Calculated properties

| Crystal | System | Functional | Remark | Result |
|---|---|---|---|---|
| porous carbon-doped oxide (SiCOH) with a methyl-to-silicon ratio of 2:3 (Si₂₇C₁₈O₄₅H₅₄ supercell) | reaction Si-O + HF → Si-F + H-O of one molecule with one Si-O bond, scission of a representative 1.63 Å bond, with 3 O and 1 C around the attacked silicon and 2 Si subtending 133° at the leaving oxygen | PBE0-D3(BJ) on r2SCAN+rVV10 geometries | the same calculation in r2SCAN+rVV10 missed its lab check on reaction energies; the glass is a bond-switching model | reaction energy (from the free gas and the empty glass, negative if favourable) -0.20 eV |
| rutile phase of TiO₂ | (110) film clamped to the lattice of SnO2, space group Ima2, the ideal rutile cell's axes a ≤ b, single domain at 0 K and fixed strain | DFT-LDA | the same calculation in r2SCAN+rVV10 missed its lab check; the cell is polar, so this may be a frozen ferroelectric's response; undoped rutile TiO2 comes out much too soft | permittivity between fields of ±1 MV/cm (normal to the film) 39.0; polarization induced by 1 MV/cm (normal to the film) 3.37 μC/cm²; energy density stored at 1 MV/cm (normal to the film) 1.67 J/cm³ |